Simulation summary

Formula, Symmetry, Case, Method, Remark, Formation energy [eV]
cinnabar HgTe, -, "neutral interstitial F (F_i), +2.25% biaxial (0001) strain, 24-atom supercell, Te-rich conditions", SevenNet-l3i5 (machine-learned potential), -, -1.99
Ti2SiGe, Pmmm, "neutral Ge vacancy, 32-atom cell, from the pure elements", DFT (PBE), -, 2.03
barium tin fluoride BaSnF4, No. 129, "neutral Sn vacancy defect (VSn), supercell size: 24 atoms, reference: pure elements", SevenNet-0 (machine-learned potential), doubtful: it includes the strain energy of another functional's geometry, 1.65
yttrium aluminum oxide YAlO3, No. 74, "neutral Y vacancy defect (VY), supercell size: 40 atoms, reference: pure elements", SevenNet-l3i5 (machine-learned potential), -, 11.86
Ga2AlAs2Sb, P1, "neutral Ga vacancy (site 3 of 4), 24-atom cell, from the pure elements", SevenNet-0 (machine-learned potential), -, 1.82
silver selenide AgSe, No. 216, "neutral Se vacancy defect (VSe), 32-atom supercell, Se-rich conditions", PET-OMAD-S (machine-learned potential), -, 0.30
Al2CTe, No. 160, "neutral C vacancy defect (VC), supercell size: 28 atoms, reference: pure elements", vdW-DF, doubtful: it includes the strain energy of another functional's geometry, 1.35
magnesium zinc oxide MgZnO2, No. 115, "neutral Zn vacancy defect (VZn), supercell size: 32 atoms, reference: pure elements", DFT (PBEsol), -, 6.13
Sn3SiGe4, Cm, "neutral O interstitial, under -0.5% of biaxial strain in the (11-20) plane (on the ordered crystal's own axes), 32-atom cell, from the pure elements", DFT (LDA), doubtful: it includes the strain energy of another functional's geometry, -3.10
Ti2GaAl, Pmmm, "neutral Ti vacancy, 32-atom cell, from the pure elements", DFT (PBE), -, 1.74
molybdenum tungsten sulfide Mo3WS8, No. 44, "neutral Mo interstitial (Mo_i), supercell size: 24 atoms, reference: pure elements", optB88-vdW, doubtful: it includes the strain energy of another functional's geometry, 2.81
Al4SbAs3, P-43m, "neutral Al-on-As antisite, 32-atom cell, from the pure elements", DFT (PBE), -, 3.14